Calculated properties

## BaPdO3 (Pm-3m)
r2SCAN meta-GGA results
density: 7.261 g/cm³
mean distance to the nearest neighbour: 2.196 Å
lattice constant a: 4.056 Å
shortest distance from Pd to another atom: 2.028 Å

## hexagonal SrPdMg (P-6m2)
r2SCAN meta-GGA results
density: 4.479 g/cm³
mean distance to the nearest neighbour: 2.908 Å
lattice constant a: 4.556 Å
lattice constant c: 4.503 Å
mean distance from the Mg site to its 3 nearest neighbours: 2.630 Å

## Mg2Zn3S5 (I4/mmm)
r2SCAN meta-GGA results
density: 4.007 g/cm³
mean distance to the nearest neighbour: 2.531 Å
lattice constant a: 3.622 Å
lattice constant c: 25.59 Å
mean distance from the S site to its 6 nearest neighbours: 2.561 Å

## hexagonal HfZrVN3 (P-6m2)
r2SCAN meta-GGA results
density: 9.328 g/cm³
mean distance to the nearest neighbour: 2.187 Å
lattice constant a: 3.041 Å
lattice constant c: 16.12 Å
mean distance from the V site to its 6 nearest neighbours: 2.142 Å